Simulation summary

Formula, Functional, Hole conductivity effective mass (directional harmonic mean) [m₀], expt.
zinc telluride (ZnTe), DFT (LDA), 0.180, hole mass 0.6 m_e (300 K)